α-cristobalite SiO2(101) with 4.9 single silanols per nm², reaction O-GaMe2* + O3 → O-GaMe(OOOMe)* (oxidant's insertion; following O-H* + GaMe3 → O-GaMe2* + CH4; the grafted Ga is bonded to one O and one OH of the surface), 1.63 nm² cell / r2SCAN+rVV10 (remark: the saddle covers only a later part of the step; the saddle may be that of another motion) / zero-point-energy correction to the energy barrier from the initial state of the path: -0.01 eV / change in the transition-state energy on including ZPE, versus separated reactants: -0.06 eV